Simulation summary

1. tetragonal Al3AsP2 [I-4m2, No. 119]: DFT (LDA) C13 62.36 GPa, C33 126.0 GPa, C44 60.70 GPa, ν (Hill average) 0.264, Vickers hardness H_V from an empirical formula 7.104 GPa, polycrystalline longitudinal elastic wave velocity v_l 7.101 km s⁻¹
2. tetragonal Al4As2InP3 [I-4m2, No. 119]: DFT-PBEsol C13 59.30 GPa, C33 109.8 GPa, C44 50.19 GPa, ν (Hill average) 0.282, Vickers hardness H_V from an empirical formula 5.926 GPa, polycrystalline longitudinal elastic wave velocity v_l 6.109 km s⁻¹
3. CdCN2 [I-4m2]: DFT-PBEsol C13 73.88 GPa, C33 197.2 GPa, C44 7.83 GPa, ν (Hill average) 0.429, polycrystalline longitudinal elastic wave velocity v_l 4.502 km s⁻¹, transverse acoustic velocity v_T in polycrystalline form 1.583 km s⁻¹
4. LaPd2Au [P4/mmm]: DFT-PBEsol C13 92.15 GPa, C33 184.9 GPa, C44 22.64 GPa, ν (Hill average) 0.376, polycrystalline longitudinal elastic wave velocity v_l 3.753 km s⁻¹, transverse acoustic velocity v_T in polycrystalline form 1.671 km s⁻¹
5. rhombohedral Co2GaLa [R-3m, No. 166]: DFT-HSE06 C13 24.49 GPa, C33 125.7 GPa, C44 12.45 GPa, largest atomic spin magnetic moment 2.017 Bohr magnetons, ν (Hill average) 0.300, polycrystalline longitudinal elastic wave velocity v_l 4.160 km s⁻¹
6. tetragonal AlAu2Cu [P4/mmm, No. 123]: DFT-PBEsol C13 154.0 GPa, C33 165.3 GPa, C44 71.68 GPa, ν (Hill average) 0.411, polycrystalline longitudinal elastic wave velocity v_l 3.834 km s⁻¹, transverse acoustic velocity v_T in polycrystalline form 1.489 km s⁻¹
7. tetragonal CaCu2S4Si [I-42m, No. 121]: DFT-PBEsol C13 64.51 GPa, C33 60.82 GPa, C44 24.69 GPa, ν (Hill average) 0.392, polycrystalline longitudinal elastic wave velocity v_l 5.089 km s⁻¹, transverse acoustic velocity v_T in polycrystalline form 2.144 km s⁻¹
8. RbAu3Te2 [P-3m1]: DFT (LDA) (remark: doubtful: it relaxed to a cell whose proportions differ from the given one's by over 8%) C13 18.96 GPa, C33 15.83 GPa, C44 19.92 GPa, ν (Hill average) 0.292, polycrystalline longitudinal elastic wave velocity v_l 1.926 km s⁻¹, transverse acoustic velocity v_T in polycrystalline form 1.044 km s⁻¹
9. rhombohedral I6LaRbTl2 [R3, No. 146]: DFT-PBEsol C13 8.64 GPa, C33 10.50 GPa, C44 3.47 GPa, ν (Hill average) 0.403, polycrystalline longitudinal elastic wave velocity v_l 1.679 km s⁻¹, transverse acoustic velocity v_T in polycrystalline form 0.678 km s⁻¹
10. trigonal InS3Si [P-31m, No. 162]: DFT (LDA) C13 10.32 GPa, C33 32.40 GPa, C44 6.88 GPa, ν (Hill average) 0.270
11. trigonal CdCl2H2O2Zn [P3m1, No. 156]: DFT-PBEsol C13 21.14 GPa, C33 43.83 GPa, C44 4.54 GPa, ν (Hill average) 0.375, polycrystalline longitudinal elastic wave velocity v_l 3.629 km s⁻¹, transverse acoustic velocity v_T in polycrystalline form 1.623 km s⁻¹
12. tetragonal BaBiHMg [P4/nmm, No. 129]: DFT-PBEsol C13 23.03 GPa, C33 34.74 GPa, C44 30.88 GPa, ν (Hill average) 0.213, polycrystalline longitudinal elastic wave velocity v_l 3.254 km s⁻¹, transverse acoustic velocity v_T in polycrystalline form 1.964 km s⁻¹
13. rhombohedral Cl6SnZn [R-3, No. 148]: DFT (LDA) C13 31.62 GPa, C33 85.57 GPa, C44 26.62 GPa, ν (Hill average) 0.273, polycrystalline longitudinal elastic wave velocity v_l 4.369 km s⁻¹, transverse acoustic velocity v_T in polycrystalline form 2.440 km s⁻¹
14. NaTlS [P3m1]: PBEsol+D3(BJ) C13 20.58 GPa, C33 34.49 GPa, C44 13.33 GPa, ν (Hill average) 0.314, polycrystalline longitudinal elastic wave velocity v_l 2.667 km s⁻¹, transverse acoustic velocity v_T in polycrystalline form 1.390 km s⁻¹
15. hexagonal LiSbSr [P-6m2, No. 187]: DFT-PBEsol C13 9.46 GPa, C33 72.24 GPa, C44 16.18 GPa, ν (Hill average) 0.214, polycrystalline longitudinal elastic wave velocity v_l 3.929 km s⁻¹, transverse acoustic velocity v_T in polycrystalline form 2.369 km s⁻¹
16. trigonal HgMg3STe3 [P3m1, No. 156]: DFT-PBEsol C13 29.73 GPa, C33 59.87 GPa, C44 10.99 GPa, ν (Hill average) 0.361, polycrystalline longitudinal elastic wave velocity v_l 3.493 km s⁻¹, transverse acoustic velocity v_T in polycrystalline form 1.628 km s⁻¹
17. tetragonal NbSc2Zn [P4/mmm, No. 123]: DFT-HSE06 C13 72.71 GPa, C33 130.7 GPa, C44 85.88 GPa, ν (Hill average) 0.241, polycrystalline longitudinal elastic wave velocity v_l 5.670 km s⁻¹, transverse acoustic velocity v_T in polycrystalline form 3.313 km s⁻¹
18. Sr2CuZn [R3m]: DFT-PBEsol C13 11.41 GPa, C33 27.58 GPa, C44 6.71 GPa, polarization-averaged intraband plasma energy 4.191 eV, free-carrier plasma energy in the ab plane 4.299 eV, intraband plasma frequency ω_p (E ∥ c) 3.965 eV
19. tetragonal IrPdSc2 [P4/mmm, No. 123]: DFT-HSE06 C13 116.2 GPa, C33 193.5 GPa, C44 64.51 GPa, ν (Hill average) 0.318, polycrystalline longitudinal elastic wave velocity v_l 4.892 km s⁻¹, transverse acoustic velocity v_T in polycrystalline form 2.528 km s⁻¹
20. rhombohedral Rh2SrZn [R-3m, No. 166]: DFT-PBEsol C13 16.02 GPa, C33 116.1 GPa, C44 9.39 GPa, polarization-averaged intraband plasma energy 2.424 eV, free-carrier plasma energy in the ab plane 2.851 eV, intraband plasma frequency ω_p (E ∥ c) 1.171 eV
21. GaB2As2Sb [P3m1]: DFT-PBEsol C13 38.58 GPa, C33 232.9 GPa, C44 59.31 GPa, ν (Hill average) 0.207, Vickers hardness H_V from an empirical formula 10.49 GPa, polycrystalline longitudinal elastic wave velocity v_l 5.790 km s⁻¹
22. MoRu2Ni [P-6m2]: DFT-PBEsol C13 191.7 GPa, C33 495.8 GPa, C44 113.5 GPa, polarization-averaged intraband plasma energy 5.995 eV, free-carrier plasma energy in the ab plane 6.252 eV, intraband plasma frequency ω_p (E ∥ c) 5.446 eV
23. rhombohedral GaSTi2 [R3m, No. 160]: DFT-PBEsol C13 98.78 GPa, C33 182.2 GPa, C44 96.59 GPa, ν (Hill average) 0.278, polycrystalline longitudinal elastic wave velocity v_l 6.281 km s⁻¹, transverse acoustic velocity v_T in polycrystalline form 3.482 km s⁻¹
24. SrMg5As4 [P-3m1]: DFT-PBEsol C13 28.34 GPa, C33 91.44 GPa, C44 31.83 GPa, ν (Hill average) 0.267, polycrystalline longitudinal elastic wave velocity v_l 5.018 km s⁻¹, transverse acoustic velocity v_T in polycrystalline form 2.828 km s⁻¹